formula, symmetry, theory, result
Sc2Ni12As7, P-6, DFT-r2SCAN, As 4p electron count per atom (filled states) 3.9; occupied As 4p band center relative to the Fermi level -5.18 eV
Sr2AcPaP4, P2/m, r2SCAN+rVV10, Ac 6d electron count per atom (filled states) 2.0; Ac 5f electron count per atom (filled states) 0.4; occupied Ac 5f band centre relative to the VBM -2.48 eV; Pa 6d electron count per atom (filled states) 2.9; Pa 5f electron count per atom (filled states) 1.6; occupied Pa 5f band centre relative to the VBM -1.03 eV
MgTi2Ir5B2, "P4/mbm, no. 127", DFT-r2SCAN, Ti 3d electron count per atom (filled states) 2.8; occupied Ti 3d band center relative to the Fermi level -2.84 eV; Ir 5d electron count per atom (filled states) 8.0; occupied Ir 5d band center relative to the Fermi level -4.07 eV; B 2p electron count per atom (filled states) 2.6; occupied B 2p band center relative to the Fermi level -6.00 eV
V2S3, P21/m, DFT-r2SCAN, V 3d electron count per atom (filled states) 3.7; occupied V 3d band centre relative to the VBM -2.36 eV; S 3p electron count per atom (filled states) 4.6; occupied S 3p band centre relative to the VBM -3.82 eV
V2IrB2, Pnnm, DFT-r2SCAN, V 3d electron count per atom (filled states) 3.9; occupied V 3d band center relative to the Fermi level -2.62 eV; Ir 5d electron count per atom (filled states) 7.8; occupied Ir 5d band center relative to the Fermi level -4.36 eV; B 2p electron count per atom (filled states) 2.7; occupied B 2p band center relative to the Fermi level -5.09 eV
Rb2Ni3Se4, "Fddd, no. 70", DFT-r2SCAN, Rb 4p electron count per atom (filled states) 6.0; occupied Rb 4p band centre relative to the VBM -11.82 eV; Ni 3d electron count per atom (filled states) 8.8; occupied Ni 3d band centre relative to the VBM -1.50 eV; Se 4p electron count per atom (filled states) 4.7; occupied Se 4p band centre relative to the VBM -3.52 eV
SnV3Br8, "R-3m, no. 166", r2SCAN+U+rVV10, Sn 5s electron count per atom (filled states) 2.0; occupied Sn 5s band centre relative to the VBM -5.40 eV; Sn 5p electron count per atom (filled states) 1.5; V 3d electron count per atom (filled states) 3.6; occupied V 3d band centre relative to the VBM -1.27 eV; Br 4p electron count per atom (filled states) 5.4
Ti2Ir5AlB2, "P4/mbm, no. 127", DFT-r2SCAN, B 2p electron count per atom (filled states) 2.6; occupied B 2p band center relative to the Fermi level -6.12 eV
Y6Sn2BiTe3, "C2/m, no. 12", r2SCAN+rVV10, Te 5p electron count per atom (filled states) 4.6; occupied Te 5p band center relative to the Fermi level -4.12 eV
Sr2CoMoO6, "P-1, no. 2", r2SCAN+U, Co 3d electron count per atom (filled states) 7.1; occupied Co 3d band centre relative to the VBM -2.63 eV; Mo 4d electron count per atom (filled states) 3.3; occupied Mo 4d band centre relative to the VBM -5.01 eV; O 2p electron count per atom (filled states) 5.1; occupied O 2p band centre relative to the VBM -2.96 eV
Rb2AgCl3, "Pnma, no. 62", r2SCAN+rVV10, Rb 4p electron count per atom (filled states) 6.0; occupied Rb 4p band centre relative to the VBM -9.19 eV; Ag 4d electron count per atom (filled states) 9.9; occupied Ag 4d band centre relative to the VBM -1.62 eV; Cl 3p electron count per atom (filled states) 5.7; occupied Cl 3p band centre relative to the VBM -1.80 eV
ZrIrIn5, "P4/mmm, no. 123", DFT-r2SCAN, In 5p electron count per atom (filled states) 2.0; occupied In 5p band center relative to the Fermi level -3.94 eV
ZrCo4Ge6, "I-42m, no. 121", DFT-r2SCAN, Zr 4d electron count per atom (filled states) 3.0; occupied Zr 4d band center relative to the Fermi level -3.14 eV; Co 3d electron count per atom (filled states) 8.0; occupied Co 3d band center relative to the Fermi level -2.38 eV; Ge 4s electron count per atom (filled states) 1.4; occupied Ge 4s band center relative to the Fermi level -9.38 eV
CaThB8, Cmmm, DFT-r2SCAN, Th 6d electron count per atom (filled states) 2.4; occupied Th 6d band center relative to the Fermi level -4.27 eV; Th 5f electron count per atom (filled states) 0.6; occupied Th 5f band center relative to the Fermi level -2.65 eV; B 2p electron count per atom (filled states) 2.5; occupied B 2p band center relative to the Fermi level -4.97 eV
LaAg3P2S8, C2/c, DFT-r2SCAN, Ag 4d electron count per atom (filled states) 9.9; occupied Ag 4d band centre relative to the VBM -3.04 eV; La 5d electron count per atom (filled states) 1.7; La 4f electron count per atom (filled states) 0.2; occupied La 4f band centre relative to the VBM -1.73 eV; P 3p electron count per atom (filled states) 2.8
ZnScInF6, "P312, no. 149", DFT-r2SCAN, In 5p electron count per atom (filled states) 0.3; occupied In 5p band centre relative to the VBM -4.33 eV; F 2p electron count per atom (filled states) 5.6; occupied F 2p band centre relative to the VBM -4.23 eV